Computed values

Task: estimate the DFT (r2SCAN) result for tetragonal YZrGe (space group I4/mmm).
Answer: crystal density 6.09 g cm⁻³, atomization energy per atom 5.35 eV/atom and density of states at the Fermi energy 0.868 per eV per atom

Q: What does DFT (r2SCAN) give for orthorhombic YPtIn (space group Pnma)?
A: The volume per atom is 22 Å³ per atom.

Q: What does r²SCAN+rVV10 give for FeOCl (space group I4/m)?
A: The net magnetization is 0.0 Bohr magnetons per atom.

Q: What does DFT (r2SCAN) give for orthorhombic Cs3Ag2O4 (space group Cmcm)?
A: The volume per atom is 23 Å³ per atom.

Task: estimate the hybrid DFT (HSE06) result for cubic TlAuTe (space group P213).
Answer: calculated minimum direct band gap 1.36 eV

Q: What does hybrid DFT (HSE06) give for orthorhombic Fr2Sr2BiAs (space group Pmma)?
A: The calculated minimum direct band gap is 1.12 eV.

Q: What does r²SCAN+rVV10 give for NaEuS2 (space group R-3m)?
A: The crystal density is 4.25 g cm⁻³, the energy relative to competing phases is 37 meV/atom, the atomization energy per atom is 4.24 eV/atom and the density of states at the Fermi energy is 0.62 per eV per atom.

Q: What does r²SCAN+rVV10 give for orthorhombic CsLaHgS3 (space group Cmcm)?
A: The energy relative to competing phases is 4 meV/atom.

Q: What does DFT-PBE give for L21 GdAu2In?
A: The maximum atomic magnetic moment μ_max is 6.96 μ_B, the saturation magnetic polarisation J_s is 0.00 T, the spin polarization ratio at the Fermi energy (absolute value) is 0.0 % and the lowest energy among non-FM spin configurations, referenced to FM is 0.0 meV per magnetic atom.

Task: estimate the hybrid DFT (HSE06) result for Pd3Se2S4 (space group P-1).
Answer: calculated bandgap energy 1.8 eV

Q: What does DFT (r2SCAN) give for trigonal Li2Si3C3 (space group P3m1)?
A: The crystal density is 2.32 g cm⁻³ and the atomization energy per atom is 5.17 eV/atom.

Q: What does G₀W₀@r²SCAN give for monoclinic LiBS2O8 (space group Pc)?
A: The min. E_g^dir (G0W0, r2SCAN start) is 10.60 eV and the energy difference between the lowest direct and fundamental quasiparticle gaps (G₀W₀, r²SCAN starting point) is 0.02 eV.

Task: estimate the DFT (r2SCAN) result for LiMgAlH6 (space group P21).
Answer: volume per atom 9 Å³ per atom

Task: estimate the DFT (r2SCAN) result for orthorhombic ordered VSe0.25S0.75 (space group Cmcm).
Answer: net magnetization 0.0 Bohr magnetons per atom

Task: estimate the DFT (r2SCAN) result for tetragonal ScGeTe (space group P4/nmm).
Answer: K_0 65 GPa

Task: estimate the r²SCAN+rVV10 result for tetragonal Rb2PdS6 (space group P42/m) (gap: HSE06, wavelength: 589, thickness: 500).
Answer: calculated Kane parameter E_p for the transition across the lowest direct bandgap 0.01 eV

Task: estimate the r²SCAN+U result for orthorhombic KNaCoO3 (space group Cmcm).
Answer: volume per atom 14 Å³ per atom

Task: estimate the DFT-PBE result for monoclinic CrF2.
Answer: net magnetization 0.0 Bohr magnetons per atom

Task: estimate the r²SCAN+rVV10 result for orthorhombic KRh2SiP (space group Pnma).
Answer: crystal density 5.03 g cm⁻³, energy relative to competing phases 53 meV/atom, atomization energy per atom 4.90 eV/atom and density of states at the Fermi energy 0.24 per eV per atom

Task: estimate the hybrid DFT (HSE06) result for monoclinic CsAsF4 (space group C2).
Answer: calculated bandgap energy 6.2 eV

Task: estimate the hybrid DFT (HSE06) result for orthorhombic CaZrF6 (space group Cmcm).
Answer: volume per atom 22 Å³ per atom

Task: estimate the PBEsol+DMFT at 600 K with a fixed double counting result for orthorhombic ThMnC2 (space group Amm2) (double counting: fixed, kelvin: 600).
Answer: magnetic-ion PDOS normalized to the total DOS at the poorer DMFT gap edge (0 when the gap is absent or determined by a wide band) 0.0 %

Q: What does r²SCAN+U give for orthorhombic NbMoF8 (space group Cmmm)?
A: The maximum atomic magnetic moment μ_max is 1.59 μ_B, the saturation magnetic polarisation J_s is 0.00 T and the lowest energy among non-FM spin configurations, referenced to FM is -6 meV per magnetic atom.

Task: estimate the DFT (r2SCAN) result for monoclinic Co2Ga2Se2S3 (space group C2).
Answer: lowest energy among non-FM spin configurations, referenced to FM -100 meV per magnetic atom